Simulation summary

monoclinic VP2O7 (P2_1) was studied in r2SCAN+U, where its enthalpy of formation equals -2.46 eV/atom.

Sr2CuO2Cl2 (I4/mmm) was studied in r²SCAN, where its enthalpy of formation equals -2.38 eV/atom.

Within r²SCAN, orthorhombic Sr3MgSiN4 (Pnna) is found to have an enthalpy of formation of -1.12 eV/atom.

Within r²SCAN, orthorhombic BaAlH5 (Pna2_1) is found to have an enthalpy of formation of -0.44 eV/atom.

Sr3ErRhO6 (R-3c) was studied in r²SCAN, where its enthalpy of formation equals -2.85 eV/atom.

Within r²SCAN, monoclinic NdEr3S6 (P2_1/m) is found to have an enthalpy of formation of -2.42 eV/atom.

monoclinic Rb2PaF7 (C2/c) was studied in r²SCAN, where its enthalpy of formation equals -3.77 eV/atom.

Within r²SCAN, monoclinic CeCuS2 (P2_1/c) is found to have an enthalpy of formation of -1.64 eV/atom.

tetragonal BaSi2As2 (P4_2mc) was studied in r2SCAN+rVV10, where its enthalpy of formation equals -0.66 eV/atom.

tetragonal NdOBr (P4/nmm) was studied in r²SCAN, where its enthalpy of formation equals -3.17 eV/atom.

BaCuFeF7 (Cc) was studied in r2SCAN+U, where its enthalpy of formation equals -2.90 eV/atom.

Within r²SCAN, MgCuSn (F-43m) is found to have an enthalpy of formation of -0.19 eV/atom.

Ga2TiO5 (C2/c) was studied in r²SCAN, where its enthalpy of formation equals -2.49 eV/atom.

Within r²SCAN, rhombohedral Rb2BaCr2O8 (R-3m) is found to have an enthalpy of formation of -2.36 eV/atom.

pyrochlore FeF3 was studied in r2SCAN+U, where its enthalpy of formation equals -2.61 eV/atom. Measurements on FeF3 (D0_12, R-3c) find a formation enthalpy of -1041.8 kJ/mol, or -2.6994 eV/atom (298 K).

tetragonal CaBi2O6 (P4_2/mnm) was studied in r²SCAN, where its enthalpy of formation equals -1.45 eV/atom.

orthorhombic CuTiSn2Se5 (Cmc2_1) was studied in r2SCAN+rVV10, where its enthalpy of formation equals -0.65 eV/atom.

CoAsS (P213) was studied in r²SCAN, where its enthalpy of formation equals -0.47 eV/atom.

rhombohedral MgNi4O8 (R-3m) was studied in r2SCAN+U, where its enthalpy of formation equals -1.19 eV/atom.

tetragonal Na3AuO2 (P4_2/mnm) was studied in r²SCAN, where its enthalpy of formation equals -1.20 eV/atom.

tetragonal Co2B (I4/mcm) was studied in r²SCAN, where its enthalpy of formation equals -0.18 eV/atom.

Within r²SCAN, hexagonal Ba3GaN3 (P6_3/m) is found to have an enthalpy of formation of -0.70 eV/atom.

rhombohedral FeScF6 (R-3) was studied in r2SCAN+U, where its enthalpy of formation equals -3.45 eV/atom.

Within r²SCAN, tetragonal ThSiS (I4/mmm) is found to have an enthalpy of formation of -1.50 eV/atom.

tetragonal ordered CdSn0.5Ge0.5As2 (I-4) was studied in r2SCAN+rVV10, where its enthalpy of formation equals -0.15 eV/atom.

Within r²SCAN, tetragonal Y3Ge6N11 (P4bm) is found to have an enthalpy of formation of -0.67 eV/atom.

Within r²SCAN, cubic Mg31ZnO32 (Pm-3m) is found to have an enthalpy of formation of -2.93 eV/atom.

Within r2SCAN+U, Sr2FeO3Cl (P4/nmm) is found to have an enthalpy of formation of -2.65 eV/atom.

Within r²SCAN, NaCa2IO6 (P21/c) is found to have an enthalpy of formation of -1.98 eV/atom.

2H-NbS2 (P6_3/mmc) was studied in r2SCAN+rVV10, where its enthalpy of formation equals -1.23 eV/atom. In experiments on NbS2 (phase not stated), the formation enthalpy is -356 kJ/mol (298.15 K).

Within r²SCAN, monoclinic Rb2NaAl6F21 (C2) is found to have an enthalpy of formation of -3.74 eV/atom.

Within r²SCAN, NbSbO4 (Pnna) is found to have an enthalpy of formation of -2.30 eV/atom.